Calculated properties

compound, space group, case, functional, remark, result
Ti2Mg2SrO7, P1, "Cm-type order, 67% pairs of dissimilar atoms", DFT-PBEsol, doubtful: it relaxed to a cell whose proportions differ from the given one's by over 8%, volume 11.3 Å^3/atom
ZnNiMn2C, P4/mmm, ↑↑↓ spin order, DFT (r2SCAN), -, largest atomic spin magnetic moment 3.471 Bohr magnetons
Cu2SnTe3, Cc, -, N12, -, density of electronic states g(E) within roughly 0.4 eV on either side of the Fermi level 0.235 states/eV per atom
Zn3Pb2Te5, R3m, pressurized to 3 GPa, hybrid DFT (HSE06), -, calculated electronic band gap 0.78 eV
beta-indium(III) selenide, R-3m, -, LDA+SOC, -, density of electronic states g(E) within roughly 0.2 eV on either side of the Fermi level 0.166 states/eV per atom
Co2Ta, Fd-3m, -1.5% biaxial strain parallel to (001), hybrid DFT (HSE06), -, magnetic moment 1.01 μB per atom
CoMoTa, I4mm, -, DFT-PBEsol, -, formation energy per atom 0.10 eV/atom
PdAu2CuIn2, P3m1, -, OFR2, doubtful: it includes the strain energy of another functional's geometry, formation energy per atom -0.19 eV/atom